At the DFT (PBEsol) level, SnS-structured monolayer GeSe (at +4% biaxial strain, in a form with the cell's two metals shifted opposite ways, on the polar form's lattice) (remark: not checked against measurements) shows a relative energy (polar phase set to zero) of 88.20 meV per 4-atom cell.